With PBE0, we obtain for C2H6Cl5SeTa (Cmc21) a computed smallest direct gap of 3.971 eV. With DD-PBE0, we obtain for GaBN2 (P3m1) a computed smallest direct gap of 4.922 eV.